First-principles data

AuCu2GaTe4 in I-42m, neutral Te vacancy, 32-atom cell, from the pure elements by MACE-MPA-0 (machine-learned potential) → ΔEf 1.28 eV
AgPbSeF in P4/nmm, tetragonal, point defect Ag_i (q = 0), pure-element reservoirs, 32-atom supercell by r2SCAN+SOC (remark: doubtful: it includes the strain energy of another functional's geometry) → ΔEf 2.15 eV
Fe3Ir in R-3m, neutral Ir vacancy, 32-atom cell, Fe-rich by DFT-PBEsol → ΔEf 1.96 eV
Rb2LaBiS4 in P2/m, monoclinic, point defect V_S (q = 0) (next to 1 Bi and 2 La), pure-element reservoirs, 32-atom supercell by DFT-PBEsol → ΔEf 3.35 eV
Ge9C in Cm, monoclinic, point defect V_Ge (q = 0) (site 4 of 5), 30-atom supercell, Ge-rich conditions by DFT-PBEsol → ΔEf 2.03 eV
TaCl3Br in Immm, orthorhombic, point defect Br_i (q = 0), pure-element reservoirs, 30-atom supercell by MACE-MPA-0+D3(BJ) (machine-learned potential) → ΔEf 0.40 eV
CuGa5 in I4/mcm, tetragonal, point defect V_Ga (q = 0) (10-fold site), 24-atom supercell, Cu-rich conditions by DFT-PBEsol → ΔEf 0.05 eV
Ti2NbAl3 in Cmmm, orthorhombic, point defect Ti_Nb (q = 0), pure-element reservoirs, 36-atom supercell by PET-OMAD-S (machine-learned potential) → ΔEf -0.19 eV
Ru2GeSi in Fm-3m, cubic, point defect Ge_Ru (q = 0), pure-element reservoirs, 32-atom supercell by MACE-MPA-0 (machine-learned potential) → ΔEf 3.63 eV
MgLa9Sn2 in P4/mmm, tetragonal, point defect La_i (q = 0), pure-element reservoirs, 24-atom supercell by hybrid DFT (HSE06) (remark: doubtful: it includes the strain energy of another functional's geometry) → ΔEf 1.79 eV
PbNbO3 in Pm-3m, neutral Pb vacancy, 40-atom cell, from the pure elements by MACE-MPA-0 (machine-learned potential) → ΔEf -1.58 eV
Mg2Cd2HgTe5 in C2, monoclinic, point defect V_Te (q = 0) (next to 2 Cd and 2 Mg), pure-element reservoirs, 30-atom supercell by DFT (r2SCAN) → ΔEf 3.09 eV
WMoAl2 in P4mm, tetragonal, point defect V_Mo (q = 0), pure-element reservoirs, 32-atom supercell by DFT (r2SCAN) → ΔEf 3.24 eV
Ni2B in Pnma, orthorhombic, point defect O_i (q = 0), 24-atom supercell, Ni-rich conditions by DFT-PBEsol → ΔEf 0.95 eV
Ba2Au3Zn4Ge in P-4m2, neutral Au interstitial, 30-atom cell, from the pure elements by DFT (r2SCAN) → ΔEf 0.99 eV
TaNbMoAl9 in Cm, monoclinic, point defect Nb_Al (q = 0) (next to 8 Al, 2 Mo and 2 Ta), pure-element reservoirs, 36-atom supercell by DFT (r2SCAN) → ΔEf 0.85 eV
MgY2ScC in P4/mmm, tetragonal, point defect Mg_Y (q = 0), pure-element reservoirs, 40-atom supercell by DFT-PBEsol → ΔEf 1.04 eV
Zr5Sn3S in P63/mcm, hexagonal, point defect V_S (q = 0), pure-element reservoirs, 36-atom supercell by hybrid DFT (HSE06) (remark: doubtful: it includes the strain energy of another functional's geometry) → ΔEf 2.92 eV
YInAl2N4 in I-4, tetragonal, point defect V_Al (q = 0) (site 1 of 2), pure-element reservoirs, 40-atom supercell by DFT (r2SCAN) → ΔEf 9.17 eV
Sc2Ti2Sn2O in I4/mmm, tetragonal, point defect N_i (q = 0), pure-element reservoirs, 35-atom supercell by DFT (r2SCAN) → ΔEf -1.37 eV
Fe4Pt3Ni5 in Amm2, orthorhombic, point defect Fe_Pt (q = 0) (next to 6 Fe and 6 Ni), pure-element reservoirs, 24-atom supercell by DFT-PBEsol (remark: doubtful: it relaxed to a cell whose proportions differ from the given one's by over 8%) → ΔEf 0.70 eV
Sr2Ir3Rh in R-3m, rhombohedral, point defect V_Sr (q = 0), pure-element reservoirs, 24-atom supercell by DFT (r2SCAN) → ΔEf 3.16 eV
Cd5ZnSe3Te3 in P3m1, trigonal, point defect V_Se (q = 0) (site 2 of 3), pure-element reservoirs, 36-atom supercell by DFT (LDA) (remark: doubtful: it includes the strain energy of another functional's geometry) → ΔEf 3.67 eV
LaScGa2 in Fm-3m, neutral Sc-on-La antisite, 32-atom cell, from the pure elements by rev-vdW-DF2 (remark: doubtful: it includes the strain energy of another functional's geometry) → ΔEf 0.10 eV
SnGe7Se7Te in Pmm2, orthorhombic, point defect V_Ge (q = 0) (site 1 of 5), pure-element reservoirs, 32-atom supercell by DFT (r2SCAN) (remark: doubtful: the cells may differ in a second way, such as a distortion that only some of them made, so their differences needn't come from the stated change) → ΔEf 0.05 eV
MgC5P2H16O9Cl2 in P-1, triclinic, point defect V_O (q = 0) (site 1 of 9), pure-element reservoirs, 70-atom supercell by rVV10 → ΔEf 3.47 eV
TiRuRhZn in P4mm, tetragonal, point defect V_Ti (q = 0), pure-element reservoirs, 32-atom supercell by DFT (r2SCAN) → ΔEf 4.97 eV
NaAgO in Cmme, orthorhombic, point defect V_Na (q = 0), pure-element reservoirs, 24-atom supercell by MACE-MPA-0 (machine-learned potential) → ΔEf 1.91 eV
Ti5Ir6Zn in C2/m, neutral Zn-on-Ti antisite (site 3 of 3), 24-atom cell, from the pure elements by DFT (r2SCAN) → ΔEf 0.35 eV
Ge2Si in Pmm2, orthorhombic, point defect V_Si (q = 0) (site 3 of 4), 48-atom supercell, Si-rich conditions by DFT-PBEsol → ΔEf 2.76 eV
MgPb3Sn2Se6 in P3m1, trigonal, point defect V_Se (q = 0) (site 5 of 6), pure-element reservoirs, 36-atom supercell by PET-MAD-S 1.6 (machine-learned potential) → ΔEf 2.69 eV
IrPt3Sb8 in R-3, rhombohedral, point defect He_i (q = 0), pure-element reservoirs, 24-atom supercell by r2SCAN+SOC (remark: doubtful: it includes the strain energy of another functional's geometry) → ΔEf 2.07 eV